Calculated properties

Within ωB97M-V/SMD//B3LYP-D4, the aqueous oxidation of the Si-Si bond of SiH2(OH)-Si(SiH3)2GeH3 (a cluster model of SiGe) by peracetic acid (3 further explicit waters, etchant at 1 mol/L, multistep oxidation) (remark: this method missed its lab check; the change with temperature is unreliable) is found to have a Δ‡G at 80 °C (greatest increase from the reactants or any preceding local minimum) of 91.3 kJ/mol and a decadic logarithm of the Eyring–Polanyi rate per bond in s⁻¹ at 80 °C with etchant at 1 mol dm⁻³ of -0.6. Within ωB97M-V/SMD//B3LYP-D4, the aqueous cleavage of the Si-Si bond of SiH3-SiH3 (a cluster model of silicon) by HF with H3O⁺ (3 further explicit waters, etchant at 1 mol/L, its parts already together, direct path with no adduct) (remark: this method missed its lab check; the change with temperature is unreliable) is found to have a Δ‡G at 80 °C (greatest increase from the reactants or any preceding local minimum) of 143.4 kJ/mol and a log10 of the per-bond transition state theory rate in s⁻¹ at 80 °C with 1 M preformed etchant complex of -8.3. the oxidation of the Si-Si bond in the silicon cluster model Si(SiH3)(OH)2-SiH3 by H2O2 in aqueous solution (3 further explicit waters, etchant at 1 mol/L, multistep oxidation) was studied in ωB97M-V/SMD//B3LYP-D4 (remark: this method missed its lab check; the change with temperature is unreliable), where its Δ‡G at 80 °C (greatest increase from the reactants or any preceding local minimum) equals 97.2 kJ/mol and its decadic logarithm of the Eyring–Polanyi rate per bond in s⁻¹ at 80 °C with etchant at 1 mol dm⁻³ equals -1.5. Within ωB97M-V/SMD//B3LYP-D4, the reaction in which H3PO4 in water splits the Si–N bond of Si(NH2)-NH at one vertex of a Si4(NH)6 cage mimicking silicon nitride (all other vertices bearing H) (3 further explicit waters, etchant at 1 mol/L, direct path with no adduct) (remark: this method missed its lab check; the change with temperature is unreliable; ωB97M-V's Si-N barriers are far below those from measured etch rates) is found to have a Δ‡G at 80 °C (greatest increase from the reactants or any preceding local minimum) of 20.5 kJ/mol, a decadic logarithm of the Eyring–Polanyi rate per bond in s⁻¹ at 80 °C with etchant at 1 mol dm⁻³ of 9.8, a Δ‡G at 160 °C (greatest increase from the reactants or any preceding local minimum) of 37.5 kJ/mol and a decadic logarithm of the Eyring–Polanyi rate per bond in s⁻¹ at 160 °C with etchant at 1 mol dm⁻³ of 8.4. the aqueous cleavage of the Al-O bond of [Al(OH)3-OSi(OH)3]⁻ (a cluster model of a silicate of Al) by water (3 further explicit waters, in pure water, hydrolysis) was studied in ωB97M-V/SMD//B3LYP-D4 (remark: this method missed its lab check; the change with temperature is unreliable; the metal has fewer neighbors than in many solids, so may react far more easily than its film; the metal may hold too few waters; ωB97M-V's barriers on metals are below measured ones; forms with a further bridge, which can be much lower, were left out), where its Δ‡G at 80 °C (greatest increase from the reactants or any preceding local minimum) equals 84.4 kJ/mol, its log10 of the per-bond transition state theory rate in s⁻¹ at 80 °C in pure H2O equals 0.4, its Δ‡G at 160 °C (greatest increase from the reactants or any preceding local minimum) equals 101.3 kJ/mol and its log10 of the per-bond transition state theory rate in s⁻¹ at 160 °C in pure H2O equals 0.7. Within ωB97M-V/SMD//B3LYP-D4, the aqueous oxidation of the Ga-Sb bond of GaCl2(H2O)-SbH2 (a cluster model of GaSb) by Br2 (3 further explicit waters, etchant at 1 mol/L, multistep oxidation) (remark: this method missed its lab check; the change with temperature is unreliable; rough, as its top isn't a saddle; B3LYP-D4 and ωB97M-V disagree, so the saddle may be misplaced; the metal has fewer neighbors than in many solids, so may react far more easily than its film; the metal may hold too few waters; ωB97M-V's barriers on metals are below measured ones) is found to have a Δ‡G at 80 °C (greatest increase from the reactants or any preceding local minimum) of 36.1 kJ/mol and a decadic logarithm of the Eyring–Polanyi rate per bond in s⁻¹ at 80 °C with etchant at 1 mol dm⁻³ of 7.5. the aqueous cleavage of the Si-Si bond of Si(OH)3-SiH2OH (a cluster model of silicon) by OH⁻ (3 further explicit waters, etchant at 1 mol/L, associative path) was studied in ωB97M-V/SMD//B3LYP-D4 (remark: this method missed its lab check; the change with temperature is unreliable), where its Δ‡G at 80 °C (greatest increase from the reactants or any preceding local minimum) equals 46.1 kJ/mol and its decadic logarithm of the Eyring–Polanyi rate per bond in s⁻¹ at 80 °C with etchant at 1 mol dm⁻³ equals 6.0. Within ωB97M-V/SMD//B3LYP-D4, the aqueous cleavage of the Si-Si bond of SiH(SiH3)2-SiH3 (a cluster model of silicon) by HF with acetic acid (3 further explicit waters, etchant at 1 mol/L, its parts already together, associative path) (remark: this method missed its lab check; the change with temperature is unreliable) is found to have a Δ‡G at 80 °C (greatest increase from the reactants or any preceding local minimum) of 134.3 kJ/mol and a log10 of the per-bond transition state theory rate in s⁻¹ at 80 °C with 1 M preformed etchant complex of -7.0. Within ωB97M-V/SMD//B3LYP-D4, the aqueous cleavage of the Si-O bond of Si(CH3)-O at a corner of the cage Si4O6, whose other corners bear H (a cluster model of a low-k organosilicate) by F⁻ (3 further explicit waters, etchant at 1 mol/L, associative path) (remark: this method missed its lab check; the change with temperature is unreliable) is found to have a Δ‡G at 80 °C (greatest increase from the reactants or any preceding local minimum) of 52.5 kJ/mol and a decadic logarithm of the Eyring–Polanyi rate per bond in s⁻¹ at 80 °C with etchant at 1 mol dm⁻³ of 5.1. Within ωB97M-V/SMD//B3LYP-D4, the oxidation of the Si–Ge linkage in the SiGe model compound Si(OH)3–GeH3 with AcOOH in H2O (3 further explicit waters, etchant at 1 mol/L, multistep oxidation) (remark: this method missed its lab check; the change with temperature is unreliable; ωB97M-V's barriers for Ge and SiGe are far above those from measured etch rates) is found to have a Δ‡G at 80 °C (greatest increase from the reactants or any preceding local minimum) of 93.1 kJ/mol and a decadic logarithm of the Eyring–Polanyi rate per bond in s⁻¹ at 80 °C with etchant at 1 mol dm⁻³ of -0.9. Within ωB97M-V/SMD//B3LYP-D4, Si–O bond cleavage in the zirconium silicate cluster model Si(OH)3–OZr(OH)3 by F⁻ in aqueous solution (3 further explicit waters, etchant at 1 mol/L, associative path) (remark: this method missed its lab check; the change with temperature is unreliable; the metal has fewer neighbors than in many solids, so may react far more easily than its film; the metal may hold too few waters; forms with a further bridge, which can be much lower, were left out) is found to have a Δ‡G at 80 °C (greatest increase from the reactants or any preceding local minimum) of 69.4 kJ/mol and a decadic logarithm of the Eyring–Polanyi rate per bond in s⁻¹ at 80 °C with etchant at 1 mol dm⁻³ of 2.6. Within ωB97M-V/SMD//B3LYP-D4, Cl⁻ attack on a WO2(OH)-OWO2OH cluster representing WO3 with W–O bond rupture in aqueous medium (3 further explicit waters, etchant at 1 mol/L, a path on which the metal first binds the new group) (remark: this method missed its lab check; the change with temperature is unreliable; the metal has fewer neighbors than in many solids, so may react far more easily than its film; the metal may hold too few waters; ωB97M-V's barriers on metals are below measured ones; forms with a further bridge, which can be much lower, were left out) is found to have a Δ‡G at 80 °C (greatest increase from the reactants or any preceding local minimum) of 43.5 kJ/mol and a decadic logarithm of the Eyring–Polanyi rate per bond in s⁻¹ at 80 °C with etchant at 1 mol dm⁻³ of 6.4. Within ωB97M-V/SMD//B3LYP-D4, the hydrolytic cleavage of the Si-C bond in aqueous Si(OH)F2-CH3 (a cluster representing a low-k OSG dielectric) (3 further explicit waters, in pure water, associative path) (remark: this method missed its lab check; the change with temperature is unreliable) is found to have a Δ‡G at 80 °C (greatest increase from the reactants or any preceding local minimum) of 174.0 kJ/mol, a log10 of the per-bond transition state theory rate in s⁻¹ at 80 °C in pure H2O of -12.9, a Δ‡G at 160 °C (greatest increase from the reactants or any preceding local minimum) of 187.7 kJ/mol and a log10 of the per-bond transition state theory rate in s⁻¹ at 160 °C in pure H2O of -9.7. the aqueous cleavage of the Si-O bond of SiF2-O in the ring SiF2O(SiH2O)4 (a cluster model of SiO2) by acid hydrolysis with H3O⁺ (3 further explicit waters, etchant at 1 mol/L, associative path) was studied in ωB97M-V/SMD//B3LYP-D4 (remark: this method missed its lab check; the change with temperature is unreliable; probably too high, as the hydronium must stay beside the bond), where its Δ‡G at 80 °C (greatest increase from the reactants or any preceding local minimum) equals 89.8 kJ/mol, its decadic logarithm of the Eyring–Polanyi rate per bond in s⁻¹ at 80 °C with etchant at 1 mol dm⁻³ equals -0.4, its Δ‡G at 160 °C (greatest increase from the reactants or any preceding local minimum) equals 107.1 kJ/mol and its decadic logarithm of the Eyring–Polanyi rate per bond in s⁻¹ at 160 °C with etchant at 1 mol dm⁻³ equals 0.0. Within ωB97M-V/SMD//B3LYP-D4, hydrolysis of the Ge–Si bond in the SiGe cluster model Ge(SiH3)3-SiH3 by H2O in aqueous solution (3 further explicit waters, in pure water, direct path with no adduct) (remark: this method missed its lab check; the change with temperature is unreliable; ωB97M-V's barriers for Ge and SiGe are far above those from measured etch rates) is found to have a Δ‡G at 80 °C (greatest increase from the reactants or any preceding local minimum) of 218.2 kJ/mol, a log10 of the per-bond transition state theory rate in s⁻¹ at 80 °C in pure H2O of -19.4, a Δ‡G at 160 °C (greatest increase from the reactants or any preceding local minimum) of 228.9 kJ/mol and a log10 of the per-bond transition state theory rate in s⁻¹ at 160 °C in pure H2O of -14.7. Within ωB97M-V/SMD//B3LYP-D4, the aqueous cleavage of the Si-Cl bond of SiH3-Cl by water (helped by HF) (3 further explicit waters, etchant at 1 mol/L, associative path) (remark: this method missed its lab check; the change with temperature is unreliable) is found to have a Δ‡G at 80 °C (greatest increase from the reactants or any preceding local minimum) of 41.9 kJ/mol and a decadic logarithm of the Eyring–Polanyi rate per bond in s⁻¹ at 80 °C with etchant at 1 mol dm⁻³ of 6.7.